DFT results

1. TiNiRh2 [P4/mmm, tetragonal]: r2SCAN meta-GGA K0 230 GPa